DFT results

hybrid DFT (HSE06) gives LaUO2Cl2 in P4mm a theoretical smallest direct gap of 2.32 eV.
r²SCAN shifted to the HSE06 gap with spin–orbit coupling predicts that LaBiO2S in P21/m has a refractive index along the b axis at 589 nm of 2.53, a RI at 589 nm (almost normal to the bc plane) of 2.57 and a refractive index at 589 nm at 7° to the c axis of 2.67.
r²SCAN+rVV10 shifted to the HSE06 gap predicts that InNF in C2/m, No. 12 has a n(589 nm, E ⊥ ab) of 1.86, a real part of the refractive index for E ∥ a at 589 nm of 2.32 and a refractive index along the b axis at 589 nm of 2.34.
DFT (r2SCAN) gives Y3InO6 in Cmc2_1, No. 36 an electron DOS effective mass of 0.50 m0, an effective DOS N_c (T = 300 K) of 8.8e+18 cm⁻³, an energy difference between the first and second conduction bands of 1.68 eV, a m_h* of 2.9 m0, a m_dh* of 7.9 m0 and an effective valence band density of states (300 K) of 5.6e+20 cm⁻³.
r²SCAN+rVV10 predicts that Li2Hf(OH)6 in R-3, No. 148 has an electron DOS effective mass of 0.54 m0, an effective DOS N_c (T = 300 K) of 1e+19 cm⁻³, an energy difference between the first and second conduction bands of 0.62 eV, a m_h* of 3.5 m0, a m_dh* of 8.5 m0 and an effective valence band density of states (300 K) of 6.2e+20 cm⁻³.
r²SCAN+rVV10 gives TeCl in C2/m, No. 12 an average electron effective mass of 0.33 m0.
DFT (r2SCAN) gives SrCaPd4Ge2 in P-6m2, No. 187 a NN Pd–Ge separation of 2.57 Å, a NN Ca–Pd separation of 2.95 Å and a NN Sr–Pd separation of 3.17 Å.
r²SCAN+rVV10 predicts that K4Np3VTe8 in R-3m, No. 166 has an E_f of -1.3 eV/atom.